[r2SCAN+rVV10 with HSE06 band edges] HgCd3Te4 [I-42m], Er on Hg's site (remark: 4f levels left out): donor level (0/+1) above E_v = 1.14 eV, donor ionization energy (0/+1) = 0.01 eV
[HSE06] AlN (aluminum nitride), Zr_Al-V_Al complex (remark: at or just beyond a band edge in HSE06): triple acceptor level (-3/-2) above E_v = 5.87 eV, triple acceptor level (-3/-2) below E_c = -0.27 eV